DFT results

crystal, space group, theory, result
PbCoBr4, Cmcm, HSE06 hybrid DFT, calculated direct gap E_g^dir 3.38 eV; calculated E_gap with SO coupling 3.13 eV
La6MnGe2S14, P3, HSE06 hybrid DFT, calculated direct gap E_g^dir 2.61 eV
CsK2NpO5, Immm, HSE06 hybrid DFT, "calculated direct gap E_g^dir 3.15 eV; calculated E_gap with SO coupling 2.57 eV; calculated direct gap E_g,dir with spin-orbit coupling included 2.73 eV"
RbCuThSe3, Cmcm, HSE06 hybrid DFT, "calculated direct gap E_g^dir 2.60 eV; calculated E_gap with SO coupling 2.48 eV; calculated direct gap E_g,dir with spin-orbit coupling included 2.57 eV"
Rb3AgCo2Cl8, P-3m1, HSE06 hybrid DFT, calculated direct gap E_g^dir 4.03 eV
Sr3Si8P14, P21/c, HSE06 hybrid DFT, calculated direct gap E_g^dir 1.95 eV; calculated E_gap with SO coupling 1.56 eV
Sr3MgGe2O8, P-3m1, HSE06 hybrid DFT, calculated direct gap E_g^dir 5.65 eV; calculated E_gap with SO coupling 5.65 eV
IrF6 (iridium hexafluoride), Pnma, HSE06 hybrid DFT, calculated direct gap E_g^dir 2.98 eV